Computed values

At the r2SCAN level, rhombohedral VMn3Na3Se8 (R-3m) shows an energy of formation of -1.0 eV/atom.
According to r2SCAN, HfCo6Si6 (P6/mmm) has an energy of formation of -0.4 eV/atom.
At the r2SCAN level, Sr2MgPt3Si4 (P-4m2) shows an energy of formation of -0.8 eV/atom.
At the r2SCAN+rVV10 level, RbPuTe2 (P63/mmc) shows an energy of formation of -1.5 eV/atom.
At the r2SCAN+rVV10 level, NaNbOCl4 (C2) shows an energy of formation of -2.0 eV/atom.
At the r2SCAN+rVV10 level, tetragonal AcPb2NaSe4 (I4/mmm) shows an energy of formation of -1.3 eV/atom.
According to r2SCAN, hexagonal Pd6Sr2As3 (P-62m) has an energy of formation of -0.8 eV/atom.
According to r2SCAN, hexagonal AuMg2 (P-62m) has an energy of formation of -0.5 eV/atom.
According to r2SCAN+rVV10, hexagonal PbSeHI (P6_3mc) has an energy of formation of -0.4 eV/atom.
According to r2SCAN, rhombohedral ZnPd6Ca2B (R-3m) has an energy of formation of -0.6 eV/atom.
According to r2SCAN+rVV10, monoclinic WTlNaS4 (P2_1/m) has an energy of formation of -0.8 eV/atom.
At the r2SCAN level, hexagonal FeMo4Hf9 (P6_3/mmc) shows an energy of formation of -0.1 eV/atom.
According to r2SCAN+rVV10, monoclinic PaCeRb2Se4 (P2/m) has an energy of formation of -1.8 eV/atom.
At the r2SCAN level, tetragonal Pt3TiY2Ge4 (P-4m2) shows an energy of formation of -0.9 eV/atom.
At the r2SCAN level, orthorhombic GdEu3O4Cl4 (Pmm2) shows an energy of formation of -3.0 eV/atom.
According to r2SCAN, tetragonal Rh2BaGe2 (I4/mmm) has an energy of formation of -0.8 eV/atom.